Calculations on the Cr_{Si} defect in sinoite (disilicon dinitride oxide) (charge 0, spin 1, about C1 symmetry) with HSE06 yield a net unpaired spin on all chromium atoms combined of 1.90 electrons, a net unpaired spin on all nitrogen atoms combined of 0.03 electrons, a net unpaired spin on all oxygen atoms combined of 0.02 electrons and a net unpaired spin on all silicon atoms combined of 0.05 electrons.
Calculations on the Cr_{Ti} defect in anatase titanium(IV) oxide in I4₁/amd (charge 0, spin 1, about C2v symmetry) with DD-PBE0 on HSE06 geometries yield a net unpaired spin on all chromium atoms combined of 1.96 electrons, a net unpaired spin on all oxygen atoms combined of -0.03 electrons and a net unpaired spin on all titanium atoms combined of 0.07 electrons.
Calculations on Cr on Zr's site in monoclinic ZrO2 in P21/c (charge -2, spin 2, about C1 symmetry) with DD-PBE0 on HSE06 geometries yield a net unpaired spin on all chromium atoms combined of 3.70 electrons, a net unpaired spin on all oxygen atoms combined of 0.24 electrons and a net unpaired spin on all zirconium atoms combined of 0.06 electrons.